Calculated properties

| crystal | space group | system | functional | remark | cleavage energy E_cl [J m⁻²] |
|---|---|---|---|---|---|
| monoclinic CaOCl | C2/m, #12 | 2D sheet, 2-layer slab | r2SCAN+D3(BJ)-ATM | - | 0.19 |
| monoclinic Pt4S5Te3 | Pm, #6 | 2D sheet, 1 layer thick | r2SCAN+D3(BJ) | - | 0.52 |
| monoclinic ZrSnSe4 | P2_1/m, #11 | 2D sheet, 1 layer thick | r2SCAN+D3(BJ) | - | 0.32 |
| monoclinic Mn2CoO6 | C2/m, #12 | 2D sheet, 1 layer thick | r2SCAN+D3(BJ) | not the ground state | 0.30 |
| monoclinic Zr3S2Se3Te | Cm, #8 | 2D sheet, 1 layer thick | HSE06+D3 | - | 0.23 |
| monoclinic Hf3ZrS2Se6 | Pm, #6 | 2D sheet, 1 layer thick | PET-MAD-S 1.6+D3(BJ) (machine-learned potential) | - | 0.33 |
| monoclinic W4MoS6Te4 | Cm, #8 | 2D sheet, 2-layer slab | rVV10 | - | 0.47 |
| orthorhombic WMoS3Se | Pmc2_1, #26 | 2D sheet, 1 layer thick | r2SCAN+D3(BJ) | - | 0.46 |
| trigonal SnP2O6F2 | P-3, #147 | 2D sheet, 2-layer slab | HSE06+D3 | - | 0.17 |
| rhombohedral Sb2S2Te | R3m, #160 | 2D sheet, 2-layer slab | PBEsol+D3(BJ)-ATM | - | 0.69 |
| monoclinic HfZrS2Se2 | C2/m, #12 | 2D sheet, 2-layer slab | r2SCAN+rVV10 | - | 0.31 |
| monoclinic NbWS2Se2 | C2/m, #12 | 2D sheet, 1 layer thick | rVV10 | - | 0.46 |
| monoclinic CoAlCl6 | C2, #5 | 2D sheet, 3-layer slab | rVV10 | - | 0.28 |
| monoclinic IrSnSe4 | C2/m, #12 | 2D sheet, 2-layer slab | rVV10 | - | 0.50 |
| LiSO3F | C2/m | sheet, 1 layer | r2SCAN+rVV10 | - | 0.25 |
| monoclinic Hf2SnSe5Te | Cm, #8 | 2D sheet, 2-layer slab | rVV10 | - | 0.38 |
| 2H-TaS2 | P63/mmc | sheet, 4 layers | rev-vdW-DF2 | - | 0.38 |
| monoclinic BiSbSTe2 | Cm, #8 | 2D sheet, 2-layer slab | PET-OMAD-S+D3(BJ) (machine-learned potential) | - | 0.77 |
| InAlCl6 | C2 | sheet, 2 layers | MACE-MPA-0+D3(BJ) (machine-learned potential) | - | 0.20 |
| ReTe2 | P-1 | sheet, 1 layer | r2SCAN+D3(BJ) | - | 0.40 |
| monoclinic In3Ga3STe5 | Cm, #8 | 2D sheet, 2-layer slab | PET-OMat-S+D3(BJ) (machine-learned potential) | - | 0.33 |
| monoclinic Hf2ZrS2Se4 | C2/m, #12 | 2D sheet, 2-layer slab | MACE-MPA-0+D3(BJ) (machine-learned potential) | - | 0.45 |
| orthorhombic TlCrO2Cl2 | Pmm2, #25 | 2D sheet, 1 layer thick | rVV10 | - | 0.29 |
| CBiO3 | R-3m | sheet, 1 layer | SevenNet-l3i5+D3(BJ) (machine-learned potential) | - | 0.45 |
| NiV2Se6 | C2/m | sheet, 2 layers | r2SCAN+D3(BJ) | - | 0.51 |
| monoclinic Ga6Te4SeS | Cm, #8 | 2D sheet, 2-layer slab | rVV10 | - | 0.36 |
| TaMn2S6 | C2/m | sheet, 2 layers | rVV10 | - | 0.46 |
| In2Ga2Se5Te | Cm | sheet, 1 layer | rVV10 | - | 0.35 |
| Al2Te5 | C2/m | sheet, 2 layers | r2SCAN+D3(BJ) | - | 0.29 |
| hexagonal NbS2 | P-6m2, #187 | 2D sheet, 1 layer thick | r2SCAN+D3(BJ) | - | 0.45 |
| monoclinic HfPt4S4Se6 | C2/m, #12 | 2D sheet, 2-layer slab | r2SCAN+D3(BJ) | - | 0.41 |
| rhombohedral ZnSnO3 | R3m, #160 | 2D sheet, 1 layer thick | optPBE-vdW | - | 0.45 |